Calculated properties

r²SCAN run on ZrC in Fm-3m, dissolved Au, rich limits set by the pure elements or spontaneous vacancies, ignoring other compounds (remark: not checked against measurements) finished: equilibrium interstitial diffusion activation energy Q in the Zr-rich limit, measured from its lowest-energy site = 7.18 eV, equilibrium interstitial diffusion activation energy Q in the C-rich limit, measured from its lowest-energy site = 6.03 eV
PBEsol on r2SCAN geometries run on TiSi2 in Cmcm, dissolved Mg, rich limits set by the pure elements or spontaneous vacancies, ignoring other compounds (remark: not checked against measurements) finished: equilibrium interstitial diffusion activation energy Q in the Ti-rich limit, measured from its lowest-energy site = 6.29 eV, equilibrium interstitial diffusion activation energy Q in the Si-rich limit, measured from its lowest-energy site = 5.28 eV